Simulation summary

According to BEEF-vdW, HfSiP2 [No. 6] has an average DOS within approximately ±0.2 eV of the Fermi level of 0.036 states/eV per atom. At the LDA+SOC level, ZrPt2SSe5 [No. 156] (+1.5% uniaxial strain along [0001]) shows an average DOS within approximately ±0.2 eV of the Fermi level of 0.147 states/eV per atom. At the DFT (PBEsol) level, CuCo5 [No. 189] shows an average DOS within approximately ±0.2 eV of the Fermi level of 0.734 states/eV per atom, a spin polarisation in the vicinity of the Fermi level of -57.07 %, a Voigt–Reuss–Hill shear modulus of 110.7 GPa, a VRH Young's modulus of 286.3 GPa, a C11 of 386.5 GPa and a C12 of 173.2 GPa. At the HSE06 hybrid DFT level, ZrPd3Au2 [No. 65] shows an average DOS within approximately ±0.2 eV of the Fermi level of 0.278 states/eV per atom.